First-principles data

| Compound | Symmetry | System | Theory | Formation energy [eV/atom] |
|---|---|---|---|---|
| Na3LiCl4 | P-43m | - | DFT-PBE | -1.78 |
| monoclinic MoS6W2 | Cm, No. 8 | 2D slab, layer count 1 | PBE+D3(BJ) | -0.88 |